Calculated properties

According to harmonic transition-state theory on rev-vdW-DF2, the reaction cyclo[CH2CH2CH2CHCH2CH2CHCH]* → cod* + H* on Rh(111) (cod: 1,5-cyclooctadiene) (remark: this method missed its lab check on barriers) has a log10(k_f/s⁻¹) at 200 °C of 8.3, a log10(k_f/s⁻¹) at 300 °C of 9.2, a log10(k_f/s⁻¹) at 400 °C of 9.8 and a log10 of the reverse rate constant in s⁻¹ at 300 °C, per site at unit coverages of 5.5.
According to HSE06 at r2SCAN's lattice, C on O's site next to Si on Zr's site in monoclinic ZrO2 in P21/c (charge +4, at a 3-fold site of O, C1 symmetry, local vibrational mode: the 3rd highest of 3) (remark: its lab check passed, but had no case like this) has a harmonic wavenumber ν̃ of 878 cm-1.
At the ωB97M-V/SMD//B3LYP-D4 level, aqueous Ga-O scission with HF2⁻ as the etching species (GaF2(H2O)-OGa(OH)2(H2O) cluster for Ga2O3) (3 further explicit waters, etchant at 1 mol/L, a path on which the metal first binds the new group) (remark: this method missed its lab check; includes the metal's uptake of water; the metal may hold too few waters; forms with a further bridge, which can be much lower, were left out) shows an electronic energy change from the isolated reactants to the product complex of -114.0 kJ mol⁻¹.
At the r2SCAN+rVV10//rev-vdW-DF2 level, the dissociation of adsorbed Ru(C2H5)F4 into adsorbed Ru(C2H4)F4 and H on Ru(0001) (remark: this method puts whole depositions too far uphill) shows a reaction energy E_rxn, non-interacting separate adsorbates of -0.42 eV.
At the r2SCAN on HSE06 geometries level, iron incorporated on the gallium sublattice in hexagonal GaN (charge -1, spin 2, about Cs symmetry, nucleus: N with 3 Ga at 1.90 to 1.91 Å and 1 Fe at 2.06 Å, 2.06 Å from the atom with the most spin) (remark: in a test radical the isotropic part was over 25% off the all-electron value) shows an isotropic part of the nitrogen-14 hyperfine tensor of 4.09 MHz and a ¹⁴N dipolar HFCC A_dip (A∥ = A_iso + 2A_dip) of 0.64 MHz.
According to r2SCAN with spin–orbit coupling + Boltzmann transport with a constant mean free path, rhombohedral Rh3Se8 in R-3, no. 148 (r2SCAN structure) (remark: the same calculation in r2SCAN missed its lab check; so anisotropic that a polycrystal's value can lie far from the mean) has an apparent carrier conc. n_Hall at 295 K (from magnitude of avg. R_H) of 0.391 ×10²² cm⁻³ and a Hall mobility at 295 K normalized to a 1 nm mean free path of 4.37 cm²/(V s).
According to HSE06-D3(BJ)//r2SCAN+rVV10, the reaction Mo(CO)6 → Mo(CO)5* + CO at a full inhibitor layer of hexafluoroacetylacetone (enol) (bound by Hhfac + OH* → C5HO2F6* + H2O; 2.7 per nm²) on a-Al2O3 (7.2 OH/nm²) (1.11 nm² cell) (remark: not checked against measurements; from a constrained structure, not a true saddle; one patch of a glass that a learned potential made; the slab has a lower form) has a transition-state energy referenced to the reactants at infinite separation of 7.36 eV and an energy barrier with respect to the adsorbed state of 7.80 eV.
According to LDA on r2SCAN+rVV10 geometries, the 180° domain boundary on (10-10) in wurtzite ZnSe (the zigzag inversion boundary IDB*) (remark: not checked against measurements) has an E_DW of 153.9 mJ/m² and an activation energy per unit area for moving the entire domain wall one step of 260.5 mJ/m².
At the LAK with a full core hole on r2SCAN geometries level, an O atom (neighbours Zn at 1.94 Å (which has 4 O), In at 2.14 Å (5 O), In at 2.14 Å (5 O), In at 2.34 Å (7 O)) in InGaZnO4 (amorphous) (defect-free, quenched sample 7, 1 eV broadening, energy scale calibrated to ZnO's measured peak) (remark: not checked against measurements; a learned potential made the glass) shows an O K-edge absorption intensity at the top of peak 1 of 3 (as a cross section) of 0.88 Mb, an O K-edge absorption cross section at the 2nd of 3 peaks of 0.66 Mb and a peak absorption cross section σ_peak at the oxygen K edge (3rd peak out of 3) of 0.81 Mb.
At the r²SCAN level, 3C-SiC (F-43m) with Te on 6.25% of the C sites (3.0×10²¹ cm⁻³) (periodic array of neutral dopants, at the undoped r2SCAN lattice, no spin-orbit coupling) (remark: not checked against measurements) shows a doping shift ΔE_v of the lowest-energy component of the split VB edge of -0.958 eV, a spectral weight of the lowest sublevel of the split valence band edge of 19 %, a change in energy with doping of the next-to-lowest level arising from valence band edge splitting of 0.172 eV and a weight of the second-lowest split VBM level in the spectral function of 77 %.
At the r2SCAN+rVV10 level, polar orthorhombic ZrO2 (space group Pca2_1) with 6.25% of the cations replaced by Y and 3.12% of the anions replaced by F (stress-free, one quasi-random Zr30Y2O62F2 cell, uniform polarization reversal through the tetragonal structure) shows a mean anion displacement between the two polarization states, relative to the cations of 0.560 angstrom and a Z* of an anion averaged over its travel of -1.90 e.
According to r²SCAN, polar orthorhombic (Pca21) ZrO2 with Sr on 6.25% of the cation sites and compensating vacancies on 3.12% of the O sites (stress-free, one quasi-random Zr30Sr2O62 cell) (remark: not checked against measurements) has a Hill bulk modulus, B_H of 185 GPa and a VRH shear modulus of 90 GPa.
According to RPBE on r2SCAN geometries, a single interstitial Ag atom in a-Ta2N (relaxed from the largest voids, mean over sites) (remark: the same calculation in r2SCAN missed its lab check; a learned potential made the glass; other atoms move most in some hops; single hops understate the barrier to diffusion) has a minimum single-hop barrier of 1.90 eV and a transition-state solution energy for the easiest hop, relative to bulk silver of 3.08 eV.
According to PBEsol on r2SCAN geometries, an extra Zn atom in amorphous SiOₓ with x = 1.75 (charge +2, Fermi level at mid-gap, mean over cells' lowest sites) (remark: not checked against measurements; the glass is a bond-switching model) has a solution energy relative to bulk Zn of 4.14 eV and a formation energy with μ_Zn set to the energy of an isolated Zn atom of 2.56 eV.
At the HISS level, interstitial N2 in amorphous In-Zn-O (In:Zn = 1:2) (at a site beside a void where it rests at charge 0 as an N2 molecule, with N bonded to no metal, and N bonded to no metal, Fermi level at the conduction band minimum, against N2 gas) (remark: a learned potential made the glass; not checked against measurements; without dispersion; one site in one model) shows an E_f (q = 0) of 1.48 eV.
According to PBE0-D3(BJ)/SMD//B3LYP-D4, the aqueous cleavage of the Ga-O bond of Ga(OH)2(H2O)-OGa(OH)2(H2O) (a cluster model of Ga2O3) by oxalic acid (3 further explicit waters, etchant at 1 mol/L, a path on which the metal first binds the new group) (remark: this method missed its lab check; no saddle was found, so a constrained structure stands in for it; includes the metal's uptake of water; the metal may hold too few waters; forms with a further bridge, which can be much lower, were left out) has a free energy of the second transition state (formation of the Ga–O bond) relative to the isolated reactants at 25 °C of -5.3 kJ mol⁻¹.
According to r2SCAN-D4/SMD//B3LYP-D4, water-induced rupture of the Ge–Ge bond in the model germanium cluster Ge(GeH3)(OH)2-GeH3 with the aid of HF in aqueous medium (3 further explicit waters, etchant at 1 mol/L, direct path with no adduct) (remark: this method missed its lab check) has a relative Gibbs energy of the pre-reactive complex (25 °C, separated reactants as zero) of 9.1 kJ mol⁻¹, a Gibbs energy of the first transition state relative to the separated reactants (Ge-O forms, Ge-Ge breaks and 3 H transfers, 25 °C) of 129.9 kJ/mol, a ΔG(INT) relative to isolated reactants (bond cleaved, new group on central atom, T = 25 °C) of 122.6 kJ mol⁻¹, a free energy at 25 °C of the second activated complex (2 hydrogen transfers) relative to the sum of the individual reactant free energies of 125.9 kJ mol⁻¹ and a ΔG of the product complex vs. separated reactants (25 °C) of 7.0 kJ mol⁻¹.
At the transition-state theory on rev-vdW-DF2//r2SCAN+rVV10 level, the reaction AsH3(g) → AsH2* + H* (dissociative adsorption) at the two atoms of one dimer (bare Si and bare Si) on clean Si(001)-2×1 (4-dimer supercell) (1.18 nm² cell) (remark: r2SCAN+rVV10 missed its lab check on barriers) shows a log10 r (r in s⁻¹ per free site), from the gas phase at 1 Torr and 400 °C of 4.2, a log10 r (r in s⁻¹ per free site), from the gas phase at 1 Torr and 600 °C of 3.8, a log10 r (r in s⁻¹ per free site), from the gas phase at 1 Torr and 800 °C of 3.7, a log10 r (r in s⁻¹ per free site), from the gas phase at 1 Torr and 1000 °C of 3.6, a log10 of the rate coefficient in s⁻¹ for crossing the barrier out of the adsorbed state at 400 °C of 8.9 and a log10 of the rate coefficient in s⁻¹ for crossing the barrier out of the adsorbed state at 600 °C of 9.8.
According to ωB97M-V/SMD//B3LYP-D4, the aqueous cleavage of the In-O bond of In(OH)2(H2O)-OGa(OH)2(H2O) (a cluster model of an oxide of In, Ga, Zn or Sn, such as IGZO or ITO) by HCl (3 further explicit waters, etchant at 1 mol/L, its parts already together, a path on which the metal first binds the new group) (remark: this method missed its lab check; the metal has fewer neighbors than in many solids, so may react far more easily than its film; the metal may hold too few waters; ωB97M-V's barriers on metals are below measured ones; forms with a further bridge, which can be much lower, were left out) has a largest free energy barrier at 25 °C measured from the reactants or any preceding minimum of 38.6 kJ mol⁻¹ and a log10(k_Eyring/s⁻¹) per bond at 25 °C with 1 mol/L pre-associated etchant of 6.0.
At the transition-state theory on r2SCAN+rVV10 level, the etch step (*Ge)2GeCl2 → the surface without it + GeCl2(g) (GeCl2 leaving; once the site has reacted with 1 Cl2) on 2×1-reconstructed Si0.5Ge0.5(100) surface, one Cl per dimer atom (at a site where one Ge atom starts bonded to Cl at 2.14, Cl at 2.25, Ge at 2.43, Ge at 2.53 Å, 1.22 nm² cell) (remark: this method missed its lab check on barriers; a lower path may exist; includes the strain of a crowded layer; one random arrangement of the alloy) shows a log10(k/s⁻¹) from the start of the reaction path at 25 °C of -0.6, a log10(k/s⁻¹) from the start of the reaction path at 250 °C of 5.6 and a log10(k/s⁻¹) from the start of the reaction path at 600 °C of 8.9.
At the RPBE on r2SCAN geometries level, vacancy-assisted diffusion of substitutional silicon on nitrogen sites in tetragonal TiAlN2 in I4_1/amd, no. 141 (an ordered alloy) (remark: not checked against measurements) shows an impurity–vacancy binding energy (positive if attractive) of 0.73 eV.
According to HSE06 on r2SCAN geometries, cubic MgO in Fm-3m, no. 225 (in shear on (111) along [11-2], other stresses relaxed) (remark: past the first instability in r2SCAN; on a coarse k-mesh that may miss the band edges) has an E_g at the highest stress reached with r2SCAN of 4.01 eV.
According to HSE06+D3(BJ)//r2SCAN+rVV10, In_4 on clean monoclinic HfO2(-111) (unreacted with the surface) (remark: the same calculation in r2SCAN+rVV10 missed its lab check) has an energy of the heaped or upright form less the flat-lying form of 0.37 eV.
At the ωB97M-V//PBE0-D3(BJ) level, the gas-phase reaction CoCp(CO)(OH2) → CoCp(CO) + H2O (remark: this method missed its lab check; a ground state's spin is unsure) shows a DH_298 (bond dissociation enthalpy) of 29.3 kJ mol⁻¹, a reaction Gibbs energy, Δ_rG, at T = 298 K and p = 1 bar of -5 kJ mol⁻¹, a reaction Gibbs energy, Δ_rG, at T = 500 K and p = 1 bar of -29 kJ mol⁻¹ and a reaction Gibbs energy, Δ_rG, at T = 700 K and p = 1 bar of -52 kJ mol⁻¹.
At the PBE0-D3(BJ)//ωB97X-D3(BJ) level, the product complex of the gas-phase silylation CoCp(CO)2 + SiH4 → Co(SiH3)(CO)2 + CpH (singlet) (remark: not checked against measurements) shows an enthalpy minus the summed enthalpies of the isolated reactants, all at 298 K of 3.5 kJ mol⁻¹.
According to harmonic transition-state theory on rev-vdW-DF2, the elementary step CH2C(CH2)C(CH2)CH2* + * → CH2C(CH)C(CH2)CH2* + H* on RuAl(100) with Al termination (remark: this method missed its lab check on barriers) has a log10(k_f/s⁻¹) at 200 °C of -5.1, a log10(k_f/s⁻¹) at 300 °C of -1.9, a log10(k_f/s⁻¹) at 400 °C of 0.3 and a log10 of the reverse rate constant in s⁻¹ at 300 °C, per site at unit coverages of 8.7.
According to LAK on r2SCAN geometries, a Zn atom (bonded to 4 O at 1.90 to 2.05 Å) in amorphous indium gallium zinc oxide with an atomic ratio of In:Ga:Zn = 1:1:4 (defect-free, quenched sample 4) (remark: such values missed their lab check; a learned potential made the glass) has a ⁶⁷Zn NMR quadrupolar coupling parameter C_Q of 18.7 MHz.
At the ωB97M-V//ωB97X-D3(BJ) level, an intermediate of the gas-phase reaction HN(CH3)2 + Si(OH)(OSiH3)3 → H2O + Si(OSiH3)3(N(CH3)2) (singlet, whose only reacting bonds are the old H-N and the new Si-N; second reactant: a molecular model of a lone silanol; surface modeled: silica) (remark: not checked against measurements) shows an enthalpy minus the summed enthalpies of the isolated reactants, all at 298 K of 80.4 kJ mol⁻¹.
At the B2GP-PLYP-D3(BJ)//ωB97X-D3(BJ) level, gaseous RhBr3 (name: rhodium tribromide) (remark: not checked against measurements; a ground state's spin is unsure) shows an AEA of 3.73 eV.
According to r²SCAN, BaTiO3 in P4mm (tetragonal perovskite structure, in tension along [110], other stresses relaxed) (remark: in r2SCAN the structure is unstable, or nearly so, even before it's strained) has a volume strain ε_V in tension at ε = 15% of 7.5 %, a volume strain ε_V in tension at ε = 17.5% of 9.4 %, a volume strain ε_V in tension at ε = 20% of 11.2 %, a volume strain ε_V in tension at ε = 22.5% of 13.3 %, a volume strain ε_V in tension at ε = 25% of 15.3 % and a volume strain ε_V in tension at ε = 27.5% of 17.6 %.
At the r2SCAN on r2SCAN+rVV10 geometries level, a W atom (in Cl3OW; bonded to O and 3 Cl, and to 2 Ir of the surface) of reacted WOCl4 (split into Cl3OW (on Ir) and Cl (on Ir)) on clean Ir(111) (coverage 0.98 per nm²) (remark: other products may be lower) shows a Bader charge on W in the ground state of 2.04 e, a final-state partial charge on W from Bader analysis, including the charge of the core hole of 1.58 e and a core-hole-induced increase in the adsorbate's Bader electron count (overestimates CT) of 1.21.
At the ωB97M-V//ωB97X-D3(BJ) level, the gas-phase dissociation Mo(cod)(CO)3 → Mo(cod)(CO)2 + CO (cod: 1,5-cyclooctadiene) (remark: not checked against measurements) shows a ΔE_diss(0 K) of 1.82 eV.